Simulation summary

Task: estimate the r2SCAN on HSE06 geometries result for the Ti$_\text{Hf}$–Zr$_\text{Hf}$ pair in monoclinic hafnium dioxide in #14 (charge -2, spin 1, about C1 symmetry, nucleus: O with 3 Hf at 2.09 to 2.18 Å and 1 Ti at 2.29 Å, 2.29 Å from the atom with the most spin) (remark: in a test radical the isotropic part was over 25% off the all-electron value).
Answer: ¹⁷O isotropic hyperfine coupling constant 0.08 MHz and anisotropic ¹⁷O hyperfine coupling constant b (A∥ = a + 2b) 0.50 MHz

Task: estimate the DD-PBE0 on HSE06 geometries result for the N$_\text{O}$–N$_\text{O}$ pair in InGaZnO$_{4}$ (indium gallium zinc oxide) in #10 (Ga and Zn ordered in rows, charge -1, spin 1/2, on the O site with 2 Ga and 2 Zn at a mean 2.03 Å and the O site with 2 Ga and 2 Zn at a mean 2.03 Å, about C1 symmetry, nucleus: Ga with 2 N at 1.87 to 1.94 Å and 2 O at 1.90 to 1.98 Å, 1.94 Å from the atom with the most spin).
Answer: nuclear quadrupole coupling constant (NQCC) of gallium-69 -40.8 MHz and Voronoi atomic spin population ρ -0.006 electrons

Task: estimate the ωB97M-V/SMD//B3LYP-D4 result for the aqueous cleavage of the Si-O bond of Si(CH2NH2)(OH)2-OSiH3 (a cluster model of a low-k film or a silane's monolayer) by HF2⁻ (3 further explicit waters, etchant at 1 mol/L, associative path) (remark: this method missed its lab check).
Answer: electronic energy of the silicon–oxygen bond cleavage transition state (TS2) referenced to the infinitely separated reactants -59.2 kJ/mol

Task: estimate the HSE06 ΔSCF on r2SCAN geometries result for an O atom (neighbours Ga at 1.82 Å (which has 4 O), Zn at 1.95 Å (4 O), Zn at 1.96 Å (4 O)) in amorphous Ga-Zn oxide (Ga:Zn = 1:2) (defect-free, quenched sample 5) (remark: not checked against measurements; a learned potential made the glass).
Answer: XPS chemical shift ΔE$_{b}$ of the O 1s level relative to its mean in the defect-free film 0.04 eV

Task: estimate the DFT (r2SCAN) result for interstitial Co in Al8SbAs7 in F-43m (an ordered alloy) (remark: this charge state isn't settled).
Answer: r$_{min}$(Co–As), charge state q = 0 2.36 Å

Task: estimate the r2SCAN+rVV10 result for the reaction Si-O + H2S → Si-SH + H-O of one molecule with one Si-O bond in organosilica glass (SiCOH) with Si:CH3 = 3:1 (model composition Si$_{30}$C$_{10}$O$_{55}$H$_{30}$) (at one 1.62 Å bond picked as typical, with the attacked Si bonded to 4 O, and the leaving O to 2 Si at an angle of 136° to the bond, at the transition state) (remark: the glass is a bond-switching model; the highest of 2 saddles).
Answer: Si–O distance for the scissile bond (attacked to departing atom) 2.25 Å, Si(attacked)–S(molecule) distance 2.22 Å, distance between the S of the molecule and the transferred H 2.06 Å and distance of the transferred hydrogen atom from the leaving oxygen atom 0.99 Å

Q: What does r2SCAN on r2SCAN+rVV10 geometries give for a Ta atom (bonded to 5 N, and to N of the surface) of intact adsorbed Ta(NMe2)5 on bare β-Si3N4(0001) (coverage 0.67 per nm²) (remark: the surface is metastable, as it has a lower form; at best metastable, as a reacted form is lower; less sure, as electrons probably drifted into a level that the hole pulls down)?
A: The q$_{Bader}$(Ta) with the core hole (hole charge included) is 2.24 e and the screening electrons gained by the adsorbate with the core hole (Bader count, which overstates charge transfer) is 0.38.

Task: estimate the DFT (r2SCAN) result for Sr on La's site next to Y on La's site in hexagonal La2O3 in P-3m1 (charge -1) (remark: such values missed their lab check, which had only other elements).
Answer: La 3d initial-state CLS (binding-energy scale, perfect-crystal reference) of one atom at a distance of 3.2 Å from the defect centre -0.13 eV, La 3d initial-state CLS (binding-energy scale, perfect-crystal reference) of one atom at a distance of 4.2 Å from the defect centre -0.24 eV and La 3d initial-state CLS (binding-energy scale, perfect-crystal reference) of one atom at a distance of 4.3 Å from the defect centre -0.20 eV